HSE06 on r2SCAN geometries predicts that a Ga atom (with a share of the trapped electrons; neighbours O at 1.85, 1.93 and 2.02 Å; nearest metal Ga at 2.47 Å; 1.75 Å from the defect) at an O vacancy holding one H (charge -1; as H on metal; the missing O was bonded to 2 Ga; nearest metals Ga at 1.4 Å, Ga at 1.7 Å, Ga at 2.6 Å, In at 2.9 Å and In at 3.5 Å) in amorphous In-Ga oxide (In:Ga = 1:2) (remark: such values missed their lab check; a learned potential made the glass; metals trap two of the electrons, and in HSE06 such forms are almost never as stable as charge +1; the sign means little, as η is near 1) has a quadrupole coupling C_Q of ⁷¹Ga of -30.8 MHz and a field-gradient asymmetry η of 0.92. r2SCAN with semicore states gives a Ga atom (bonded to 4 O at 1.81 to 1.93 Å) in amorphous Ga-Zn oxide (Ga:Zn = 1:1) (defect-free, quenched sample 3) (remark: such values missed their lab check; a learned potential made the glass) a quadrupole coupling C_Q of ⁷¹Ga of -15.4 MHz.